{"compound": "baddeleyite-type HfO₂", "system": "complex formed by a substitutional silicon impurity at the hafnium site and a substitutional zirconium impurity at the hafnium site (Si_{Hf}–Zr_{Hf})", "method": "r²SCAN", "Eb for Si_{Hf} (q = +1) + Zr_{Hf} (q = 0) ⇌ (Si_{Hf}–Zr_{Hf}) (q = +1) (energy cost of separating the pair) [eV]": 0.03, "Eb for Si_{Hf} (q = 0) + Zr_{Hf} (q = 0) ⇌ (Si_{Hf}–Zr_{Hf}) (q = 0) (energy cost of separating the pair) [eV]": 0.03, "Eb for Si_{Hf} (q = -1) + Zr_{Hf} (q = 0) ⇌ (Si_{Hf}–Zr_{Hf}) (q = -1) (energy cost of separating the pair) [eV]": 0.01}